[r²SCAN] C14 Laves phase Fe₂Ti (P6₃/mmc, No. 194): plasma frequency = 3.01 eV, rms Fermi velocity = 3.10 ×10⁵ m/s, resistivity times mean free path = 18.0 ×10⁻¹⁶ Ω m², lowest plasma frequency = 2.77 eV, highest plasma frequency = 3.43 eV, resistivity times mean free path along best axis = 13.5 ×10⁻¹⁶ Ω m²
[r²SCAN] Mg5PaN5 (C2/m): formation energy = -1.13 eV/atom
[r²SCAN+U] Li₂CoBr₄ (lithium cobalt bromide) (P2/m, No. 10): nearest neighbours (Co–Br) = 2.62 Å, nearest neighbours (Li–Br) = 2.72 Å
[r²SCAN+rVV10] Pd-Bi compound PdBi₂ (Fm3̄m, No. 225): shear modulus = 23.2 GPa, Young's modulus = 63.9 GPa, Poisson ratio = 0.38, density = 11.2 g/cm³, hydrostatic bulk modulus = 86.7 GPa, universal anisotropy index = 0.77 [experimental value: PdBi2 (α, C2/m): density 11.65 g/cm³ (X-ray density)]